The reaction O-H* + RuO4 → O-RuO3(OH)* at a full inhibitor layer of butyltrihydroxysilane (bound by Si(nBu)(OH)3 + H* → SiC4H11O2* + H2O; 2.8 per nm²) on amorphous SiO2 with 4.1 OH per nm² (1.45 nm² cell) was studied in r²SCAN+rVV10 (remark: one patch of a glass that a learned potential made; the slab has a lower form), where its Bader charge of the reacting H atom at the transition state equals 0.65 e and its Bader charge of the reacting Ru atom at the transition state equals 2.43 e.